DFT results

r2SCAN+rVV10 predicts that amorphous Si0.5La0.21Ti0.19Al0.1O1.845 (remark: a learned potential made the glass) has a ρ of 3.630 g/cm³, an elastic modulus of 79.7 GPa, a mean cation coordination number of 4.89, an average bond distance of 1.972 Å and an E_form of -3.23 eV per atom.

r2SCAN+rVV10 gives amorphous SiOxNy (O:N = 81:19) (remark: a learned potential made the glass) a ρ of 2.470 g/cm³, an elastic modulus of 102 GPa, a mean cation coordination number of 3.98, an average bond distance of 1.649 Å and an E_form of -2.51 eV per atom.

r²SCAN predicts that amorphous Co0.73Ni0.11P0.16 (remark: a learned potential made the glass) has a ρ of 8.294 g/cm³, an average coordination number of 12.1, an average bond distance of 2.481 Å and an E_form of -0.0636 eV per atom.

r²SCAN predicts that amorphous Hf50Ti38Zr12 oxide (remark: a learned potential made the glass) has an ε(0) of 23.5.

r2SCAN+rVV10 predicts that amorphous Si–C–N (65 at.% Si, 8 at.% C and 27 at.% N, 2.417 g/cm3) (remark: a learned potential made the glass) has an elastic modulus of 148 GPa, an average bond distance of 2.041 Å, an E_form of -0.273 eV per atom and a hydrostatic pressure P of -5.4 GPa.

r2SCAN+rVV10 predicts that amorphous Zn51Ge30W19 oxide (remark: a learned potential made the glass) has a ρ of 5.591 g/cm³, an elastic modulus of 69.3 GPa, a mean cation coordination number of 4.49, an average bond distance of 1.893 Å and an E_form of -1.85 eV per atom.

r2SCAN with HSE06's shift predicts that amorphous Si79Al21 oxynitride with 32% N (remark: a learned potential made the glass) has a calculated Tauc gap of 5.51 eV and an index of refraction (n) for 633 nm light of 1.703.

r2SCAN+rVV10 predicts that amorphous Ge–Sb–S (30 at.% Ge, 40 at.% Sb and 30 at.% S) (remark: a learned potential made the glass) has a ρ of 4.861 g/cm³, an elastic modulus of 35.1 GPa, an average coordination number of 3.05, an average bond distance of 2.581 Å and an E_form of -0.0306 eV per atom.

r²SCAN gives amorphous Ti0.61Ba0.39O1.61 (remark: a learned potential made the glass) an ε(0) of 16.9.

r2SCAN+rVV10 predicts that amorphous Si0.69P0.21Al0.1O2.055 (remark: a learned potential made the glass) has a ρ of 2.331 g/cm³, an elastic modulus of 66.0 GPa, a mean cation coordination number of 4.02, an average bond distance of 1.616 Å and an E_form of -2.82 eV per atom.

r2SCAN+rVV10 predicts that amorphous Zn0.51W0.2Si0.19Ge0.1O1.69 (remark: a learned potential made the glass) has a ρ of 5.253 g/cm³, an elastic modulus of 70.0 GPa, a mean cation coordination number of 4.45, an average bond distance of 1.876 Å and an E_form of -2.10 eV per atom.

r2SCAN+rVV10 gives amorphous Si58Na22Al20 oxide (remark: a learned potential made the glass) a ρ of 2.387 g/cm³, an elastic modulus of 62.6 GPa, a mean cation coordination number of 4.29, an average bond distance of 1.874 Å and an E_form of -2.92 eV per atom.

r²SCAN predicts that amorphous Ge0.07Te0.43Se0.5 (remark: a learned potential made the glass) has an ε(0) of 21.7.

r2SCAN+rVV10 predicts that amorphous SiBMgOxNy (Si:B:Mg = 68:22:10, O:N = 33:67) (remark: a learned potential made the glass) has a ρ of 2.731 g/cm³, an elastic modulus of 172 GPa, a mean cation coordination number of 3.84, an average bond distance of 1.717 Å and an E_form of -1.57 eV per atom.

r2SCAN+rVV10 predicts that amorphous Si0.37La0.36Hf0.27O1.82 (remark: a learned potential made the glass) has a ρ of 5.762 g/cm³, an elastic modulus of 87.2 GPa, a mean cation coordination number of 5.68, an average bond distance of 2.162 Å and an E_form of -3.48 eV per atom.

r²SCAN predicts that amorphous Sb0.4Te0.12S0.48 (remark: a learned potential made the glass) has an ε(0) of 27.9.

r2SCAN with HSE06's shift predicts that amorphous Ge0.06Sb0.17Se0.77 (remark: a learned potential made the glass; this method failed a lab check: Tauc gap, between like materials) has a calculated Tauc gap of 1.40 eV.

r2SCAN+rVV10 predicts that amorphous Ga0.35Si0.3W0.2Sn0.15O2.025 (remark: a learned potential made the glass) has a ρ of 4.564 g/cm³, an elastic modulus of 58.9 GPa, a mean cation coordination number of 4.55, an average bond distance of 1.829 Å and an E_form of -2.25 eV per atom.

a learned potential predicts that amorphous Ge0.18As0.27Te0.269Se0.281 has a ρ of 4.684 g/cm³, a total atomic number density of 31.40 atoms/nm³ and an average coordination number of 2.667.

HSE06 gives amorphous SiTaYOxNy (Si:Ta:Y = 47:38:15, O:N = 60:40) (remark: a learned potential made the glass) a calculated band gap including tail states of 3.41 eV.

r2SCAN with HSE06's shift predicts that amorphous HfLuOxNy (Hf:Lu = 81:19, O:N = 50:50) (remark: a learned potential made the glass) has a calculated Tauc gap of 3.25 eV and an index of refraction (n) for 633 nm light of 2.416.

r2SCAN+rVV10 predicts that amorphous Si–B–C (10 at.% Si, 42 at.% B and 48 at.% C, 2.847 g/cm3) (remark: a learned potential made the glass) has an elastic modulus of 368 GPa, an average bond distance of 1.667 Å, an E_form of 0.305 eV per atom and a hydrostatic pressure P of 12 GPa.

r2SCAN+rVV10 gives amorphous Ge27Te38Se35 (remark: a learned potential made the glass) a ρ of 4.876 g/cm³, an elastic modulus of 18.6 GPa, an average coordination number of 2.56, an average bond distance of 2.526 Å and an E_form of -0.0644 eV per atom.

r²SCAN gives amorphous Si0.66La0.26B0.08O1.83 (remark: a learned potential made the glass) an ε(0) of 8.45.